DFT results

Compound; Space group; Case; Method; Remark; Hole effective mass m_h* harmonically averaged over directions [m0]
GeSi2N4; No. 11; -0.8% biaxial strain parallel to (001); PBE+D3; -; 1.162
Bi3SbTe6; -; nanosheet; PBE+D3(BJ); -; 0.534
SrAl2ZrO6; No. 121; lattice fixed to that of BaAl2ZrO6; rSCAN; -; 1.056
ordered InGa0.5Al1.5PN2; No. 1; (001)-plane biaxial strain: +3.6%, cell clamped out of plane; DFT (PBE); doubtful; 0.313